Calculated properties

* Bi1 Cl6 Mg1 Tl1 (space group #149), +2.4% biaxial strain in the (11-20) plane: RS-DDH calculated minimum direct energy gap 5.588 eV
* Co2NiGe2 (space group R3m): r²SCAN volume per atom 11.8 A^3/atom
* Al4 S2 Se1 Te1 (space group #160), at 4 GPa: rVV10 frequency of the lowest Γ-point optical mode (negative values denote imaginary frequencies) 34.89 cm^-1
* Bi1 Br3 Sr3 (space group #221): LDA electron effective mass m* 0.18 mₑ